gaseous TiH(iPr)3, name: hydridotriisopropyltitanium; ωB97X-D3(BJ); largest C–Ti–H bond angle 113 deg